Simulation summary

Formula	Case	Theory	Remark	Result
aminated monoclinic HfO2(001), with 3.8 bridging NH2 and 3.8 bridging OH per nm²	MoO2Cl2 adsorbed, 1.06 nm² cell	transition-state theory on optB88-vdW//r²SCAN+rVV10	not checked against measurements; the slab has a lower form	activation energy for molecular desorption from the Arrhenius equation at 250 °C 1.57 eV; decadic logarithm of the molecular desorption rate constant in s⁻¹ at 150 °C -0.8; decadic logarithm of the molecular desorption rate constant in s⁻¹ at 250 °C 2.8; decadic logarithm of the molecular desorption rate constant in s⁻¹ at 350 °C 5.3; decadic logarithm of the molecular desorption rate constant in s⁻¹ at 450 °C 7.0
pristine Ru(0001)	tris(acetylacetonato)ruthenium adsorbed on a full inhibitor layer of aniline (bound by aniline → C6H6N* + ½ H2; 1.9 per nm²), less one molecule per cell,, simulation cell cross-section 1.57 nm²	transition-state theory on rev-vdW-DF2//r²SCAN+rVV10	not checked against measurements; with estimated vibrations	activation energy for molecular desorption from the Arrhenius equation at 250 °C 2.73 eV; decadic logarithm of the molecular desorption rate constant in s⁻¹ at 150 °C -8.4; decadic logarithm of the molecular desorption rate constant in s⁻¹ at 250 °C -2.2; decadic logarithm of the molecular desorption rate constant in s⁻¹ at 350 °C 2.0
dehydrated a-SiO$_{2}$ (1.4 free OH nm⁻², strained and exposed Si)	bis(ethylcyclopentadienyl)ruthenium adsorbed on a full inhibitor layer of butanethiol (bound by BuSH → C4H9S* + H*; 0.7 per nm²), simulation cell cross-section 1.45 nm²	transition-state theory on ωB97M-V//r²SCAN+rVV10	not checked against measurements; one patch of a glass that a learned potential made; the slab has a lower form; with estimated vibrations	activation energy for molecular desorption from the Arrhenius equation at 250 °C 0.95 eV; decadic logarithm of the molecular desorption rate constant in s⁻¹ at 150 °C 6.8; decadic logarithm of the molecular desorption rate constant in s⁻¹ at 250 °C 9.0; decadic logarithm of the molecular desorption rate constant in s⁻¹ at 350 °C 10.5
bare TiN(100)	Mo(CO)6 adsorbed on a full inhibitor layer of thiophene (bound by thiophene → C4H3S* + ½ H2; 3.9 per nm²), less one molecule per cell,, 1.78 nm² cell	transition-state theory on r²SCAN+rVV10	not checked against measurements; with estimated vibrations	activation energy for molecular desorption from the Arrhenius equation at 250 °C 1.11 eV; log10(ν$_{des}$ / s⁻¹) for desorption of the intact molecule at 250 °C 18.9; decadic logarithm of the molecular desorption rate constant in s⁻¹ at 150 °C 5.7; decadic logarithm of the molecular desorption rate constant in s⁻¹ at 250 °C 8.2; decadic logarithm of the molecular desorption rate constant in s⁻¹ at 350 °C 9.9
bare Cu(111)	dicarbonyl(cyclopentadienyl)cobalt adsorbed on a full inhibitor layer of acetylacetone (enol) (bound by Hacac → C5H7O2* + ½ H2; 2.7 per nm²), less one molecule per cell,, 1.48 nm² cell	transition-state theory on optB88-vdW//r²SCAN+rVV10	not checked against measurements; the inhibitors move aside, over an unknown barrier; with estimated vibrations	activation energy for molecular desorption from the Arrhenius equation at 250 °C 1.01 eV; decadic logarithm of the molecular desorption rate constant in s⁻¹ at 150 °C 5.6; decadic logarithm of the molecular desorption rate constant in s⁻¹ at 250 °C 7.9; decadic logarithm of the molecular desorption rate constant in s⁻¹ at 350 °C 9.5